Calculations on an Au_i^0 center in AuCu2Sn3 (P-3m1, #164) (36-atom supercell) with HSE06 yield a density of states within about 0.4 eV of the Fermi level of 0.255 states/eV per atom.
With PET-OMat-S+D3(BJ) (machine-learned potential), we obtain for a neutral Sb vacancy (site 1 of 3) in In7GaAs5Sb3 (R3m) (48-atom cell, from the pure elements) a defect formation energy of 1.45 eV.